Calculated properties

formula	space group	method	result
SrGaTeO$_6$	P$\bar{3}$1c	r2SCAN	net moment 0.11 μB per atom
bismuth sulphide	C2/m	r²SCAN+rVV10	nearest neighbours (Bi–S) 2.59 Å
Ca$_3$Ag$_2$Br$_8$	C2/m	r²SCAN+rVV10	mean electron mass 0.49 electron masses
KPb2LaBr8	P2/m	r²SCAN + SOC	valence spin splitting 0.00 meV; valence spin splitting coefficient α 0.00 eV Å; conduction spin splitting 0.00 meV; conduction spin splitting coefficient α 0.00 eV Å
RbRhS$_2$	R$\bar{3}$m	r2SCAN	energy of formation -0.90 eV per atom
ferrous orthotitanate	C2/c	r²SCAN+U	mean electron mass 1.60 electron masses
Ni$_3$Mn$_2$Nb(PO$_4$)$_6$	P1	r²SCAN+U	magnetisation 0.35 T
K$_2$BaCeF$_8$	I$\bar{4}$m2	r2SCAN	nearest neighbours (Ce–F) 2.29 Å; nearest neighbours (Ba–F) 2.65 Å; nearest neighbours (K–F) 2.68 Å
CuZnCoF6	C2/c	r²SCAN+U	bulk modulus 90 GPa
TlMnBr2Cl	P4/mmm	r²SCAN+U+rVV10	volume 27.8 Å³ per atom
La$_3$MgAlS$_7$	P6$_3$	r2SCAN	bulk modulus 59 GPa
RbCaH$_2$F	P4/mmm	r²SCAN shifted to the HSE06 gap	onset of direct absorption at 1 per μm 4.27 eV; theoretical onset above band gap 0.03 eV; onset of direct absorption at 10 per μm 5.74 eV; direct absorption at 589 nm 0.00 per μm; efficiency of an ideal solar cell 0.5 μm thick by direct absorption 0.0 %
Y$_2$MnAgC	P4/mmm	r²SCAN + SOC	magnetic anisotropy constant -0.36 MJ/m³; magnetic anisotropy energy -0.22 meV per magnetic atom
Ca$_6$IrZn$_2$	P2$_1$/c	r2SCAN	mean Bader charge (Ca) 1.16 e; mean Bader charge (Ir) -2.71 e; mean Bader charge (Zn) -2.13 e
Hf$_3$Ir$_2$PdAl$_3$	P$\bar{6}$2m	r2SCAN	interband ε2 (0.5 eV) 37; interband ε2 (0.75 eV) 17; interband ε2 (1 eV) 13; interband ε2 (1.25 eV) 31; interband ε2 (1.5 eV) 28; interband ε2 (2 eV) 25
Ca$_3$Cu$_2$Si$_4$	C2/m	r2SCAN	absorption of a small sphere in water (400 to 700 nm) 15 μm²/μm³; absorption of a small sphere in water (700 to 1350 nm) 8.2 μm²/μm³
Pd$_6$Sn$_2$Sb	P$\bar{6}$2m	r2SCAN	shear modulus 35.9 GPa; Young's modulus 99.1 GPa; Poisson ratio 0.38; density 10.7 g/cm³; hydrostatic bulk modulus 130 GPa; universal anisotropy index 1.2
C$_8$H$_7$BrO	Cc	r²SCAN+rVV10	elastic constant (C11) 37.0 GPa; elastic constant (C12) 3.2 GPa; elastic constant (C13) 9.6 GPa; elastic constant (C22) 17.2 GPa; elastic constant (C23) 8.5 GPa; elastic constant (C33) 17.6 GPa
In$_2$Ta$_2$NbSe$_6$	R32	r2SCAN	colour CIELAB (L*) 66; colour CIELAB (a*) -5; colour CIELAB (b*) -3; colour CIELAB (C*) 5
calcium zirconium trioxide	R$\bar{3}$c	r2SCAN	field gradient Vzz (Ca) 5.05 ×10²¹ V/m²; field gradient's asymmetry (Ca) 0.00; quadrupole coupling size (Ca) 4.98 MHz; highest NQR line (Ca) 1.07 MHz; field gradient Vzz (Zr) 3.16 ×10²¹ V/m²; field gradient's asymmetry (Zr) 0.00
Na$_3$TmBi$_2$Se$_6$	C2/m	r²SCAN+rVV10	nearest neighbours (Tm–Se) 2.84 Å; nearest neighbours (Bi–Se) 2.93 Å; nearest neighbours (Na–Se) 2.98 Å
Na3Pm2BiSe6	C2/m	r²SCAN+rVV10 shifted to the HSE06 gap	refractive index at long wavelengths 2.59; electronic permittivity 6.73; refractive index at 589 nm 2.82; birefringence at long wavelengths 0.161; birefringence at 589 nm 0.222; Abbe number 8.8
Rb$_3$LuF$_6$	C2/m	HSE06	theoretical band gap 8.03 eV
TiWIr$_6$	P4/mmm	r2SCAN	mean Bader basin volume (Ti) 8.4 Å³; mean Bader basin volume (W) 11.8 Å³; mean Bader basin volume (Ir) 15.8 Å³